DFT results

Crystal  Space group  Case  Functional  Remark  Nearest-neighbour Ag–Si distance, charge state +1 [Å]
FeSi-type RuSi  P213  interstitial Ag  DFT-r2SCAN  the guest may have taken a host atom's site  2.28